{"compound": "Ti2Se3", "space_group": "P21/m", "method": "HSE06 hybrid DFT", "calculated Eg (direct) [eV]": 0.54}
{"compound": "trigonal MnZn2Rb3F9", "space_group": "P-3m1", "method": "r2SCAN+U", "calculated Eg (direct) [eV]": 3.75}
{"compound": "rhombohedral RbTlB2F8", "space_group": "R-3m", "method": "r2SCAN meta-GGA", "calculated Eg (direct) [eV]": 6.89, "calculated energy gap including spin-orbit interaction [eV]": 6.03}
{"compound": "AmI4", "space_group": "P-1", "method": "HSE06 hybrid DFT", "calculated Eg (direct) [eV]": 1.34}